{"formula": "monoclinic HfO2", "sg": "P21/c", "case": "Ca on Hf's site next to interstitial Cu, charge -3", "xc": "r²SCAN", "remark": "such values missed their lab check, which had only other elements", "initial-state Hf 4f binding-energy shift from the perfect crystal (one atom 3.1 Å from the defect's centre) [eV]": -1.09, "initial-state Hf 4f binding-energy shift from the perfect crystal (one atom 3.3 Å from the defect's centre) [eV]": -0.57, "initial-state Hf 4f binding-energy shift from the perfect crystal (one atom 3.5 Å from the defect's centre) [eV]": -0.99, "initial-state Hf 4f binding-energy shift from the perfect crystal (one atom 4.0 Å from the defect's centre) [eV]": -0.78}
{"formula": "α-cristobalite SiO2(101) with 4.9 single silanols per nm²", "case": "band of the Hf-O stretch of OH bonded to Hf (the lower in wavenumber of 2 such; one mode per cell) at the reacting site after the step O-HfCl2(OH)* + H2O → O-HfCl(OH)2* + HCl (earlier: HfCl4 binds at O-H and loses Cl as HCl, then H2O replaces the grafted group's Cl with OH, releasing HCl), 1.6 nm² cell", "xc": "GGA-PBEsol", "remark": "not checked against measurements; the product may have lower forms", "infrared intensity (per cell, field normal to the surface) [km/mol]": 0.9}